- Ti4VAl2C3 (space group R-3m): r2SCAN+D3(BJ)-ATM density of electronic states g(E) within roughly 0.4 eV on either side of the Fermi level 0.351 states/eV per atom